Computed values

formula & functional & shortest interfacial Al–Ta bond, adsorbate Al to surface Ta [angstrom] & shortest bond from adsorbate Al to surface Al [angstrom] & shortest interfacial Cl–Al bond, adsorbate Cl to surface Al [angstrom] & intramolecular Al–C bond length of the adsorbed species [angstrom] & intramolecular C–H bond length of the adsorbed species [angstrom] & intramolecular Al–Cl bond length of the adsorbed species [angstrom] \\
\hline
Al(CH3)Cl2 adsorbed on Al-terminated Al3Ta(110) & rev-vdW-DF2 & 2.80 & 3.01 & 2.36 & 1.97 & 1.10 & 2.39 \\